RuMoTi2 [P4/mmm, #123], neutral C in an interstitial position, 32-atom cell by r2SCAN -> density of states within about 0.4 eV of the Fermi level 0.726 states/eV per atom